LDA (VWN) predicts that 3R-tantalum diselenide (+4.5% shear strain between [1-100] and [11-20]) has a D(E) averaged from about 0.2 eV below to about 0.2 eV above E_F of 0.804 states/eV per atom and an average electron speed at the Fermi level of 2.662 10⁵ m/s.
LDA (VWN) gives cubic Zr3VRu4 (space group Im-3m) a D(E) averaged from about 0.4 eV below to about 0.4 eV above E_F of 1.003 states/eV per atom, an electron spin polarization in an energy window around E_F of 23.08 % and a highest spin moment of any atom of 0.524 Bohr magnetons.
PET-OMat-S (machine-learned potential) gives orthorhombic ZrNb2WP4 (space group Pmm2) (remark: without LO-TO splitting) a maximum zone-center phonon frequency (no LO-TO splitting) of 395 cm-1.
hybrid DFT (HSE06) gives Sn5S2Se3 (space group I4/mmm) (on the lattice of Pb5S2Se3) (remark: doubtful: the cells may differ in a second way, such as a distortion that only some of them made, so their differences needn't come from the stated change) a calculated electronic band gap of 0.28 eV.